{"compound": "monoclinic ordered Sc₀.₅Al₀.₅N", "space_group": "#12", "method": "GGA-PBE", "volume [Å³/atom]": 10}